transition-state theory on r2SCAN+rVV10 predicts that the reaction [C4H9S]* + WOCl4 → Cl* + [C4H9S]WOCl3 at a full inhibitor layer of butanethiol (bound by BuSH → C4H9S* + ½ H2; 5.6 per nm²) on bare TiN(100) (1.78 nm² cell, gas at 10 Pa) (remark: not checked against measurements; from a constrained structure, not a true saddle; the reference layer relaxed to a lower form; the top may be a constrained point on the way into the layer; with estimated vibrations) has a log10 of the reactive sticking probability at 400 °C of -14.2.